Computed values

LaY$_{2}$AlN (No. 123) was studied in PET-OMAD-S (machine-learned potential) (remark: doubtful: the cell and its end members may not have kept one structure), where its mixing energy relative to La$_{3}$AlN and Y$_{3}$AlN in the Pm-3m structure equals 68.42 meV/atom.